DFT results

the reaction Ti(N(CH3)2)2(NH2)Cl* → Ti(N(CH3)2)2Cl* + NH2* on N/Ti-terminated TiN(100) was studied in optB88-vdW//rev-vdW-DF2 (remark: the same calculation in rev-vdW-DF2 missed its lab check), where its reaction barrier measured from the adsorbed reactant equals 1.55 eV.